Simulation summary

Ba₄MnTaO₈ in Cmmm
functional: r2SCAN+U
remark: without LO-TO splitting
highest optical phonon frequency at Γ: 765 cm-1

NiV2O6 in C2/m
functional: r2SCAN+U
remark: without LO-TO splitting
highest optical phonon frequency at Γ: 944 cm-1